- Ni2AsBi [P-6m2, #187], +1.5% biaxial strain in the (0001) plane, other dimensions held: GGA-PBEsol DOS within ~0.2 eV of EF 0.655 states/eV per atom, mean magnitude of the group velocity on the Fermi surface 5.307 10⁵ m/s, strain energy Es 5.701 meV atom⁻¹, average of the two in-plane principal stresses (tension taken as positive) 3.726 GPa
- NbInS4 [P-6m2, #187]: MS2 DOS within ~0.2 eV of EF 0.934 states/eV per atom
- PdAuSn8 [C222], +3% uniaxial strain along [010], other dimensions held: DFT-LDA DOS within ~0.2 eV of EF 0.406 states/eV per atom, strain energy Es 5.661 meV atom⁻¹, uniaxial normal stress (compression negative) 2.446 GPa
- Ni4PtPd2Fe [P4mm, #99], on the lattice of FeCo2PtNi4: r²SCAN DOS within ~0.2 eV of EF 0.917 states/eV per atom, spin polarisation in the vicinity of the Fermi level -65.69 %, maximum spin magnetic moment on a single atom 3.167 μ_B
- NiPtSi2 [P4mm, #99]: GGA-PBEsol DOS within ~0.2 eV of EF 0.266 states/eV per atom, mean magnitude of the group velocity on the Fermi surface 5.630 10⁵ m/s
- Si4C3Ge [Amm2, #38], +2.4% uniaxial strain along [010]: optB88-vdW DOS within ~0.2 eV of EF 0.102 states/eV per atom
- CoIr2FeTi4 [R-3m, #166]: GGA-PBE DOS within ~0.2 eV of EF 0.607 states/eV per atom, spin polarisation in the vicinity of the Fermi level 48.87 %, maximum spin magnetic moment on a single atom 1.367 μ_B
- MoReS2Te2, sheet: r²SCAN+rVV10 DOS within ~0.2 eV of EF 0.457 states/eV per atom
- AlBP2 [C2/m]: GGA-PBEsol DOS within ~0.2 eV of EF 0.258 states/eV per atom
- InSb [Pmmn]: PBE+D3(BJ) DOS within ~0.2 eV of EF 0.423 states/eV per atom, mean magnitude of the group velocity on the Fermi surface 10.23 10⁵ m/s
- RbAsTe2 [P4/mbm]: DFT-LDA DOS within ~0.2 eV of EF 0.692 states/eV per atom
- ScBi [Fm-3m]: GGA-PBE DOS within ~0.2 eV of EF 0.195 states/eV per atom, mean magnitude of the group velocity on the Fermi surface 6.559 10⁵ m/s
- Ni5Fe [P-3m1, #164]: GGA-PBE DOS within ~0.2 eV of EF 1.377 states/eV per atom, spin polarisation in the vicinity of the Fermi level -74.49 %, maximum spin magnetic moment on a single atom 2.548 μ_B
- Ni2NBr [P3m1, #156]: revPBE DOS within ~0.2 eV of EF 1.084 states/eV per atom
- 4H-Ag [P63/mmc]: GGA-PBEsol DOS within ~0.2 eV of EF 0.272 states/eV per atom, mean magnitude of the group velocity on the Fermi surface 13.61 10⁵ m/s, energy relative to bcc -30.07 meV atom⁻¹
- Bi2In3Ag3 [Pm, #6]: SCAN DOS within ~0.2 eV of EF 0.368 states/eV per atom
- Ni2MnGa [Fm-3m]: GGA-PBEsol DOS within ~0.2 eV of EF 0.676 states/eV per atom, mean magnitude of the group velocity on the Fermi surface 4.141 10⁵ m/s, spin polarisation in the vicinity of the Fermi level -30.89 %, G_VRH 44.63 GPa, E_VRH 123.8 GPa, C11 189.3 GPa [measured: C11 152 GPa (L2_1 austenite, single crystal, 300 K, near-stoichiometric, ultrasound)]
- SnNbPb2O6 [P4/mmm, #123]: DFT-LDA DOS within ~0.2 eV of EF 0.371 states/eV per atom
- Ga2Co [P4/mmm, #123]: r²SCAN DOS within ~0.2 eV of EF 0.371 states/eV per atom, mean magnitude of the group velocity on the Fermi surface 5.892 10⁵ m/s
- NbTi4N5 [C2/m, #12], -1% biaxial strain in the (010) plane: r²SCAN DOS within ~0.2 eV of EF 0.404 states/eV per atom, strain energy Es 3.856 meV atom⁻¹, average of the two in-plane principal stresses (tension taken as positive) -6.049 GPa
- NiAgCu4Al2 [R3m]: GGA-PBE DOS within ~0.2 eV of EF 0.308 states/eV per atom
- NbTa2HfC4 [Cmmm, #65], -1.5% uniaxial strain along [100]: GGA-PBEsol DOS within ~0.2 eV of EF 0.318 states/eV per atom
- Pd2Ru3Ge2Si3 [Cmmm, #65], at 3 GPa: GGA-PBEsol (remark: doubtful) DOS within ~0.2 eV of EF 0.306 states/eV per atom
- VZrSe4 [P4/mmm, #123]: GGA-PBEsol DOS within ~0.2 eV of EF 0.448 states/eV per atom, spin polarisation in the vicinity of the Fermi level 55.30 %, maximum spin magnetic moment on a single atom 1.795 μ_B
- IrRu3 [P-6m2, #187]: r²SCAN DOS within ~0.2 eV of EF 0.738 states/eV per atom, mean magnitude of the group velocity on the Fermi surface 6.231 10⁵ m/s
- GeSn4C [P3m1, #156]: GGA-PBEsol DOS within ~0.2 eV of EF 0.264 states/eV per atom
- VTiSi2 [Pmm2, #25]: r²SCAN DOS within ~0.2 eV of EF 0.545 states/eV per atom, mean magnitude of the group velocity on the Fermi surface 4.874 10⁵ m/s
- TaCrO4 [Cmmm, #65]: GGA-PBEsol DOS within ~0.2 eV of EF 0.125 states/eV per atom, spin polarisation in the vicinity of the Fermi level 96.54 %, maximum spin magnetic moment on a single atom 2.740 μ_B
- PbNbO3 [Pm-3m], -1.2% biaxial strain in the (001) plane: GGA-PBE DOS within ~0.2 eV of EF 0.372 states/eV per atom
- OsVTa2 [Fm-3m, #225]: GGA-PBEsol DOS within ~0.2 eV of EF 0.599 states/eV per atom, mean magnitude of the group velocity on the Fermi surface 4.716 10⁵ m/s
- ordered Zr0.5Ti0.5Si [Pmn21, #31], -0.5% biaxial strain in the (001) plane: DFT-LDA DOS within ~0.2 eV of EF 0.296 states/eV per atom
- A15 PtMo3 [Pm-3n, #223]: r²SCAN (remark: doubtful: the average over energy may be far from the value at the Fermi level itself, and can even change the other way) DOS within ~0.2 eV of EF 1.037 states/eV per atom